First-principles data

1. Ti2SiMoC4 (space group P3m1, no. 156): mBEEF formation energy from the elements -0.03 eV atom⁻¹